DFT results

We ran DFT (PBE) on LaYCo₄Au₄As₄ in Pm (remark: doubtful: it includes the strain energy of another functional's geometry) and found that its formation energy from the elements is -0.31 eV per atom.